DFT results

compound & theory & result \\
\hline
fcc aluminum(111)/monoclinic tantalum diarsenide (100) stack, fit 4 & r2SCAN+rVV10 & interface separation energy 2.07 J/m^2; shortest film–substrate distance 2.44 Å; contact potential -0.824 eV \\
rock-salt gadolinium antimonide (100)/cubic lead sulfide (100) stack & r2SCAN+rVV10 & shortest film–substrate distance 2.79 Å; interfacial dipole energy 0.597 eV \\
Ga$_{0.3125}$In$_{0.6875}$As/InP$_{0.75}$As$_{0.25}$ interface (substrate: In$_{0.625}$Al$_{0.375}$As(001)) & HSE06 + SOC & conduction band lineup (InP0.75As0.25 measured from Ga0.3125In0.6875As) 0.303 eV; valence band lineup (Ga0.3125In0.6875As measured from InP0.75As0.25) 0.316 eV; calculated E$_{g}$(Ga0.3125In0.6875As) 0.464 eV; calculated E$_{g}$(InP0.75As0.25) 1.08 eV \\
cadmium(0001)/lead fluoride (111) (fluorite type) stack & r2SCAN+rVV10 with HSE06 band edges & barrier height Φ$_{Bn}$ 1.85 eV \\